First-principles data

DFT-PBE gives LuScSi2O7 (C2) (-0.75% uniaxial strain along [100]) an energy relative to the unstrained cell of 0.520 meV/atom and a uniaxial stress, positive in tension of -1.674 GPa.

rev-vdW-DF2 gives Ge2Si (Imma) (remark: doubtful) an electron effective mass of 0.08 electron masses.

GFN1-xTB (tight binding) predicts that NbMoSSe3 (P3m1) (+1% uniaxial strain along [1-100]) has a density of states within about 0.2 eV of the Fermi level of 0.785 states/eV per atom, an energy relative to the unstrained cell of 0.604 meV/atom and a uniaxial stress, positive in tension of 0.959 GPa.

HSE03 predicts that YScAl2N4 (Pmm2) (-3% biaxial strain in the (001) plane, other dimensions held) has a calculated smallest direct gap of 1.558 eV.